First-principles data

When a (11-20)-oriented surface of In2GaAl2P5 (space group R3m, no. 160) (6.0 Å slab) is calculated with r2SCAN, the calculated minimum vertical band gap is 0.929 eV. We ran HSE03 on AlBN2 (space group R3m) and found that its calculated minimum vertical band gap is 4.885 eV.